Calculated properties

formula & symmetry & functional & volume per atom [Å^3/atom] \\
\hline
Hf2TaC3 & P-3m1 & PET-OMAD-S (machine-learned potential) & 11.7 \\